Calculated properties

trigonal Ti2Si3C5 in P3m1, no. 156
functional: SevenNet-0 (machine-learned potential)
K_0: 211 GPa

Li3Ag3Sn2 in Pmmm
functional: DFT-PBEsol
K_0: 51 GPa

monoclinic TiSiN2O in Cc, no. 9
functional: DFT-PBEsol
K_0: 108 GPa

tetragonal HfZrSiGeO8 in I-4m2, no. 119
functional: SevenNet-l3i5 (machine-learned potential)
K_0: 202 GPa

monoclinic Ga5AlN4P2 in Cm, no. 8
functional: PET-MAD-S 1.6+D3(BJ) (machine-learned potential)
K_0: 143 GPa

rhombohedral Sc3InGa2N6 in R3, no. 146
functional: DFT-PBE
K_0: 140 GPa

monoclinic TiWNi4 in C2/m, no. 12
functional: PET-OMat-S (machine-learned potential)
K_0: 204 GPa

cubic Pt (platinum) in Fm-3m, no. 225
functional: DFT (r2SCAN)
K_0: 273 GPa
observed: bulk modulus = 275.3 GPa

monoclinic W3Ge2Si4 in C2/m, no. 12
functional: DFT-PBE
K_0: 201 GPa

monoclinic In5GaPSbAs4 in Cm, no. 8
functional: SevenNet-l3i5 (machine-learned potential)
K_0: 47 GPa

tetragonal Ta2N2SeS in P4mm, no. 99
functional: PET-OMat-S (machine-learned potential)
K_0: 185 GPa

cubic Al4AsP3 in P-43m, no. 215
functional: PBE+D3(BJ)
K_0: 84 GPa